DFT results

NiB4 [R-3m], +1.6% (0001) biaxial strain | PBEsol+DMFT | largest lasting moment of a d shell in the paramagnet: 0.000 μB | largest instantaneous moment of a d shell: 1.052 μB | mass enhancement of the quasiparticles: 1.060
CuBiO2 [Pma2], at 10 GPa | B3PW91 (remark: doubtful) | calculated band gap: 1.22 eV
Ir2Ni [P-3m1], -1.5% (11-20) biaxial strain | DFT-PBEsol | calculated band gap: 0.00 eV
CuAg3Hg2Si2S8 [P1] | GW (G0W0 from r2SCAN) | calculated band gap: 1.30 eV
CoNiZnO4 [Imma] | PET-OMat-S (machine-learned potential) | volume: 10.1 Å³ per atom
ZrSn2Se6 [P-3m1] | r2SCAN+D3(BJ) | lattice constant a: 3.813 Å | density: 5.688 g/cm³ | mean distance to the nearest neighbour: 2.704 Å
Co2Pt7 [P-31m] | DFT-r2SCAN | volume: 14.6 Å³ per atom
K2HgSnS4 [C2] | DFT (LDA) | hole mass (harmonic mean over directions): 2.259 m_e
PbSiO4 [F-43m], on the lattice of SnSiO4 | GW (G0W0 from HSE06) | calculated smallest direct gap: 5.602 eV
MnIrCoPb [F-43m] | DFT-r2SCAN | bulk modulus: 158 GPa
PbSiC2 [R3m], in the GeSiC2 lattice | DFT-HSE06 | calculated band gap: 0.00 eV
Ag7Ni2 [I4/mmm], Immm starting geometry | EAM (force field) | volume: 15.9 Å³ per atom